First-principles data

We ran DFT-HSE06 on a neutral Ga vacancy in YCu3Ga2 [Cmmm] (36-atom cell) and found that its N(E) within ~0.4 eV of E_F is 0.326 states/eV per atom.